Computed values

DFT-PBEsol gives Ca3Mg3Gd2 (R-3m) (+2.4% biaxial strain in the (0001) plane) an average volume per atom of 32.3 Å³/atom.

DFT-r2SCAN predicts that MgZn3Te4 (Amm2) (+1.5% biaxial strain in the (001) plane, other dimensions held) has an elastic strain energy of 3.927 meV/atom and a ⟨σ∥⟩ (tension positive) of 1.419 GPa.